DFT results

At the PBEsol level, monoclinic Pb3 S4 Sn1 in C2/m (46% unlike-species pairs, C2/m ordering) shows an E<sub>rel</sub> (reference: C2/m ordering, 42% unlike pairs) of 0.123 meV atom⁻¹.